Computed values

When Cd2YCP (P4mm, no. 99) is calculated with PET-OMAD-S (machine-learned potential) (remark: without LO-TO splitting), the top zone-centre optical mode is 595 1/cm.
When L12 Pt3Al (on the lattice of Pt3Ni) is calculated with DFT (PBE), the ⟨dNN⟩ is 2.741 Å and the mean bond length between the Al site and its 12 nearest neighbours is 2.741 Å.
We ran hybrid DFT (HSE06) on a sheet of BiCl3 and found that its conduction band minimum below the vacuum level is 4.30 eV.
When NiIn2O4 (C2, no. 5) is calculated with PBE+U, the magnetization M is 0.00 μB/atom.
When Sr3Zr3In2C2 (P-4m2, no. 115) is calculated with DFT (r2SCAN), the cell length a is 4.877 Å, the lattice constant c is 10.04 Å, the D_calc is 5.494 g/cc and the ⟨dNN⟩ is 2.595 Å.
We ran revTPSS on PtGe2 (Cmce, no. 64) (on the lattice of NiGe2) and found that its DOS near EF (about ±0.4 eV) is 0.284 states/eV per atom.
We ran DFT (LDA) on a sheet of Fe2SbPSe6 (+6% biaxial strain in its plane) and found that its magnetization M is 0.18 μB/atom.
When Sc2In2Al3N7 (R3m) (-3% biaxial strain in the (0001) plane) is calculated with SevenNet-0 (machine-learned potential), the strain energy Es is 26.15 meV/atom and the mean biaxial stress (tension positive) is -13.84 GPa.
We ran MACE-MPA-0 (machine-learned potential) on CdZrO3 (R3c, no. 161) and found that its G_VRH is 59.24 GPa, its Young's modulus E in the Hill approximation is 158.1 GPa, its elastic tensor component C11 is 267.0 GPa, its elastic tensor component C12 is 142.0 GPa, its elastic tensor component C13 is 115.9 GPa and its elastic tensor component C33 is 187.6 GPa.
When K2IBr (P4/mmm, no. 123) is calculated with DFT (r2SCAN), the formation enthalpy is -1.94 eV/atom.
When Sn4S2TeSe (Pm) is calculated with rVV10, the calculated electronic band gap is 0.52 eV.
When Cs2NiF5 (C2/m, no. 12) is calculated with DFT (r2SCAN), the magnetization M is 0.00 μB/atom.
When CsSr2AsI2 (P-6m2, no. 187) is calculated with DFT (PBE), the lowest zone-center optical phonon frequency (negative if imaginary) is 35.53 1/cm.
We ran DFT (PBE) on Ti2NbVS8 (Pmmm, no. 47) (+4.5% shear strain between [010] and [100]) and found that its magnetization M is 0.09 μB/atom.
When CuZr2 (I4/mmm) is calculated with DFT (LDA), the DOS near EF (about ±0.2 eV) is 0.583 states/eV per atom and the average electron speed at the Fermi level is 4.291 10⁵ m/s.
We ran DFT (PBE) on ScMn5Sn2C2 (I4/mmm, no. 139) (+0.75% biaxial strain in the (110) plane) and found that its V/N is 14.3 Å3/atom.